With r2SCAN+rVV10, we obtain for BeNO3F (R3, No. 146) a net magnetization of 0.00 Bohr magnetons per atom.
With r2SCANh, we obtain for Sm4Ba3O9 (R3, No. 146) (remark: 4f moments left out) a net magnetization of 0.00 Bohr magnetons per atom.
Calculations on Ti4Cu8In3Al (Pm-3m) with r2SCAN yield a net magnetization of 0.00 Bohr magnetons per atom.
With r2SCAN, we obtain for Rh2ZnO5 (Cc, No. 9) (remark: the magnetic order is undecided) a net magnetization of 0.22 Bohr magnetons per atom.
With r2SCAN, we obtain for ScNbN2 (R3m) a net magnetization of 0.00 Bohr magnetons per atom.
With r2SCAN+rVV10, we obtain for Be4P2S (P4_2/nmc, No. 137) a net magnetization of 0.00 Bohr magnetons per atom.
Calculations on Mn2CuGa (P4/mmm) with r2SCAN yield a net magnetization of 0.00 Bohr magnetons per atom.
With r2SCAN+U, we obtain for Ti3V10O16 (P1) (remark: the magnetic order is undecided) a net magnetization of 0.00 Bohr magnetons per atom.
With r2SCAN+rVV10, we obtain for LiCoS4C4N4 (P2/m, No. 10) a net magnetization of 0.00 Bohr magnetons per atom.
With r2SCAN+rVV10, we obtain for CrMg5As4 (R3m, No. 160) a net magnetization of 0.01 Bohr magnetons per atom.
Calculations on PdTe2 (P63mc) with r2SCAN yield a net magnetization of 0.00 Bohr magnetons per atom.
With r2SCAN, we obtain for Ca4O3 (P4/mmm, No. 123) (remark: the magnetic order is undecided) a net magnetization of 0.02 Bohr magnetons per atom.
Calculations on Be2NH (R-3m) with SCAN yield a net magnetization of 0.00 Bohr magnetons per atom.
Calculations on A15 W3Si with r2SCAN yield a net magnetization of 0.00 Bohr magnetons per atom.
With r2SCAN, we obtain for Al5Au2Mg3 (C2, No. 5) a net magnetization of 0.00 Bohr magnetons per atom.
Calculations on ZnIr4Zr3 (Im-3m, No. 229) with r2SCAN (remark: the magnetic order is undecided) yield a net magnetization of 0.09 Bohr magnetons per atom.
Calculations on NiY3O6 (P2/m, No. 10) with r2SCAN+U yield a net magnetization of 0.00 Bohr magnetons per atom.
Calculations on WLiO3 (Pnma, No. 62) with r2SCAN+U yield a net magnetization of 0.00 Bohr magnetons per atom.
Calculations on CaMgCu4 (F-43m) with r2SCAN yield a net magnetization of 0.00 Bohr magnetons per atom.
With r2SCAN, we obtain for PdZrB (Pmmm, No. 47) a net magnetization of 0.00 Bohr magnetons per atom.
Calculations on Nb7B2 (I4/mmm) with r2SCAN yield a net magnetization of 0.00 Bohr magnetons per atom.
Calculations on C15 Pt2Sr with r2SCAN yield a net magnetization of 0.00 Bohr magnetons per atom.
With r2SCAN, we obtain for Rb2AgO4N (Pmm2, No. 25) a net magnetization of 0.00 Bohr magnetons per atom.
With r2SCAN, we obtain for AlNiGe2 (Cmce, No. 64) a net magnetization of 0.00 Bohr magnetons per atom.